QSGW gives trigonal Te (cell and ions relaxed in r2SCAN+rVV10) a theoretical smallest direct band-gap energy Eg,dir of 0.64 eV. As measured, it has a band gap of 0.33 eV (hexagonal).
revPBE+D3 predicts that hexagonal B21 W5 [P63/m] has a unit-cell edge length a of 8.911 Å and a c-axis length of 6.290 Å.